First-principles data

## beta-silicon nitride [P6<sub>3</sub>/m], Sr<sub>Si</sub>, charge -2, Sr relaxed off the site, like an interstitial beside a vacancy, no free-carrier scattering, 1e20 defects/cm³, averaged over directions
HSE06 (partly with r2SCAN force constants) + T-matrix and Boltzmann transport results
remark: the same calculation in r2SCAN missed its lab check on dopants that give free carriers; the defect's scattering is probably a little low; this method makes the pure crystal's conductivity far too high; a defect's relative effect may be much too large
reduction of the lattice thermal conductivity at 300 K: 70 %

## zinc-blende BP [F-43m], interstitial Ni, charge +1, 1 unpaired electron, no free-carrier scattering, 1e20 defects/cm³
r2SCAN + T-matrix and Boltzmann transport results
remark: this method missed its lab check on dopants that give free carriers; leaves out scattering by the defect's spin or reorientation; sensitive to a small gap between the defect's levels
reduction of the lattice thermal conductivity at 300 K: 66 %
added thermal resistivity at 300 K: 4.1 m K/kW

## wurtzite gallium(III) nitride, Ni<sub>Ga</sub>, charge -1, 2 unpaired electrons, no free-carrier scattering, 1e20 defects/cm³, averaged over directions
HSE06 (partly with r2SCAN force constants) + T-matrix and Boltzmann transport results
remark: the same calculation in r2SCAN missed its lab check on dopants that give free carriers; the defect's scattering is probably a little low; leaves out scattering by the defect's spin or reorientation; from a small supercell, whose images affect the defect strongly
reduction of the lattice thermal conductivity at 300 K: 46 %
added thermal resistivity at 300 K: 3.5 m K/kW

## zinc blende gallium antimonide, Co<sub>Ga</sub>, charge -1, 3 unpaired electrons, no free-carrier scattering, 1e20 defects/cm³
r2SCAN + T-matrix and Boltzmann transport results
remark: this method missed its lab check on dopants that give free carriers; the defect's scattering is probably a little low; leaves out scattering by the defect's spin or reorientation
reduction of the lattice thermal conductivity at 300 K: 19 %
added thermal resistivity at 300 K: 6.4 m K/kW

## bixbyite indium(III) oxide, Zn<sub>In</sub>, C2-symmetric In site, neutral, 1 unpaired electron, 1e20 defects/cm³
HSE06 (partly with r2SCAN force constants) + T-matrix and Boltzmann transport results
remark: the same calculation in r2SCAN missed its lab check; leaves out scattering by the defect's spin or reorientation; the change in the bonds probably reaches beyond the atoms calculated
reduction of the lattice thermal conductivity at 300 K: 19 %
added thermal resistivity at 300 K: 18 m K/kW